Formula & Case & Theory & Remark & Reaction energy relative to the separated reactants [eV] \\
\hline
clean bixbyite In$_2$O$_3$(111) & ligand transfer O* + CCl4 → O-CCl3* + Cl*, which hands Cl to a top In atom (originally bonded to 5 O), 1.78 nm² cell & r2SCAN+rVV10 & not checked against measurements; the ligand ends on another atom & -3.09 \\